Task: estimate the DFT-r2SCAN result for In5Sb (space group Cmmm).
Answer: absorptive part of the interband relative permittivity at 3 eV 6.2 and absorptive part of the interband relative permittivity at 5 eV 1.8

Task: estimate the DFT-r2SCAN result for Sc2OSe2 (space group Ibam).
Answer: effective hole mass along the crystallographic c axis 0.21 m_e, hole eff. mass (b direction) 0.36 m_e and hole effective mass along [100] 0.69 m_e

Task: estimate the DFT-r2SCAN result for CaY2 (space group P-3m1).
Answer: Drude plasma energy ħΩ_p 1.72 eV, root mean square (RMS) electron velocity on the Fermi surface 2.66 ×10⁵ m/s, interconnect figure of merit ρλ 45.3 ×10⁻¹⁶ Ω m², ħω_p,min 0.60 eV, maximum plasma frequency 2.07 eV and ρλ product along the best axis 31.6 ×10⁻¹⁶ Ω m²

Q: What does r2SCAN+U+rVV10 give for NaMnBr3 (space group Ama2)?
A: The conduction-band mass along the layers is 0.59 m_e, the DOS effective mass md* of the conduction band is 0.58 m_e, the conduction band effective density of states Nc at 300 K is 1.1e+19 per cm³, the E(next same-spin CB) − E(lowest CB) is 0.15 eV, the effective mass of holes is 5.7 m_e and the in-plane hole effective mass m*h,∥ is 7.3 m_e.

Q: What does DFT-r2SCAN give for Mn2Ga2Si (space group P-3m1)?
A: The reflectance at a wavelength of 450 nm is 49 %, the reflectance at a wavelength of 550 nm is 48 %, the reflectance at a wavelength of 633 nm is 51 % and the reflectance at a wavelength of 650 nm is 51 %.

Q: What does DFT-r2SCAN give for V5WAl2 (space group P-4m2)?
A: The Drude plasma energy ħΩ_p is 2.91 eV, the root mean square (RMS) electron velocity on the Fermi surface is 2.07 ×10⁵ m/s, the interconnect figure of merit ρλ is 12.9 ×10⁻¹⁶ Ω m², the ħω_p,min is 2.48 eV, the maximum plasma frequency is 3.11 eV and the ρλ product along the best axis is 11.8 ×10⁻¹⁶ Ω m².

Task: estimate the DFT-r2SCAN result for HoCu2Ge2 (space group I4/mmm).
Answer: DOS at the Fermi level 0.21 per eV per atom

Task: estimate the DFT-r2SCAN result for Y3CuZn3 (space group C2/m).
Answer: mean Bader charge on yttrium atoms 1.51 e, mean Bader charge on copper atoms -0.92 e and mean Bader charge on zinc atoms -1.20 e

Q: What does r2SCAN+rVV10 give for C14H8AgN5 (space group C2/c)?
A: The average QTAIM atomic volume of Ag is 19.5 Å3, the average QTAIM atomic volume of C is 10.1 Å3, the average QTAIM atomic volume of N is 17.7 Å3 and the average QTAIM atomic volume of H is 5.8 Å3.

Task: estimate the DFT-r2SCAN result for SrAgIn6 (space group P4/mmm).
Answer: spectral width of the indefinite-permittivity range 0.00 eV and interband ε2 averaged over 800–2500 nm 41

Q: What does DFT-r2SCAN give for Sr3CaSn12 (space group P4/mmm)?
A: The V/N is 28 Å³ per atom.

Task: estimate the DFT-r2SCAN result for PtCu4Ga (space group P-3m1).
Answer: CIELAB lightness 82, CIELAB a* 4, b* value 11 and colour coordinate C* (CIELAB) 12

Task: estimate the DFT-r2SCAN result for ZrMn2Si2 (space group I4/mmm).
Answer: Zr 4d PDOS per atom integrated over occupied states 3.2, EF-referenced center of mass of the occupied Zr 4d partial DOS -2.53 eV, Mn 3d PDOS per atom integrated over occupied states 5.9, EF-referenced center of mass of the occupied Mn 3d partial DOS -2.20 eV, Si 3p PDOS per atom integrated over occupied states 3.1 and EF-referenced center of mass of the occupied Si 3p partial DOS -3.81 eV

Q: What does r2SCAN+rVV10 shifted to the HSE06 gap give for ordered Cs1.5Na0.5AgBi (space group Pm)?
A: The principal refractive index at 589 nm (29° from a) is 3.44, the refractive index nb at 589 nm is 4.08 and the RI at 589 nm (42° from the c axis) is 4.97.

Q: What does DFT-r2SCAN give for Mn8Ge2B3 (space group Pmmn) (remark: metallic, and in good metals electrons carry most of the heat)?
A: The bulk/shear modulus ratio is 1.24, the speed of longitudinal sound waves is 6.14 km s⁻¹, the sound velocity vT (shear mode) is 3.82 km s⁻¹, the average elastic wave velocity vm is 4.21 km s⁻¹, the Debye temperature TD is 555 K and the minimal lattice thermal conductivity (k_min) is 1.5 W/(m K).

Q: What does DFT-r2SCAN give for MgHfZr (space group I4mm)?
A: The mean Bader charge on magnesium atoms is 1.12 e, the mean Bader charge on hafnium atoms is -1.08 e and the mean Bader charge on zirconium atoms is -0.04 e.